Simulation summary

When Co2NaRbO4 [I-4] is calculated with r2SCAN meta-GGA, the crystal density is 4.18 g cm⁻³, the formation energy with respect to competing phases is 118 meV per atom and the cohesive energy (E_coh) is 4.22 eV/atom.
When Hf2MgGe2 [P4/mbm] (no spin) is calculated with r2SCAN meta-GGA, the crystal density is 9.39 g cm⁻³, the cohesive energy (E_coh) is 4.96 eV/atom and the electronic density of states at the Fermi level N(EF) is 0.334 per eV per atom.
We ran r2SCAN meta-GGA on V2MnTe3 [P-3m1] and found that its crystal density is 6.20 g cm⁻³ and its cohesive energy (E_coh) is 3.74 eV/atom.
We ran r2SCAN meta-GGA on AuCu2CsF8 [C2/m] and found that its crystal density is 5.61 g cm⁻³, its formation energy with respect to competing phases is 59 meV per atom and its cohesive energy (E_coh) is 3.42 eV/atom.
We ran r2SCAN meta-GGA on TiRuGe [Ima2] and found that its crystal density is 8.28 g cm⁻³, its formation energy with respect to competing phases is 7 meV per atom, its cohesive energy (E_coh) is 5.68 eV/atom and its electronic density of states at the Fermi level N(EF) is 0.30 per eV per atom.
We ran r2SCAN meta-GGA on Cs2WO4 [Fd-3m] and found that its crystal density is 5.38 g cm⁻³, its formation energy with respect to competing phases is 81 meV per atom and its cohesive energy (E_coh) is 5.25 eV/atom.
When CdZr3 [Pm-3m] is calculated with r2SCAN+rVV10, the crystal density is 7.35 g cm⁻³, the formation energy with respect to competing phases is 17 meV per atom, the cohesive energy (E_coh) is 4.90 eV/atom and the electronic density of states at the Fermi level N(EF) is 0.72 per eV per atom.
When InMnCl3 [Pm-3m] is calculated with r2SCAN+U, the crystal density is 3.61 g cm⁻³ and the formation energy with respect to competing phases is 26 meV per atom.